Computed values

At the r²SCAN+rVV10 level, trigonal La₂PdPtSb₂ (lanthanum palladium platinum antimonide) (P3m1) shows a V/N of 25.1 A^3/atom.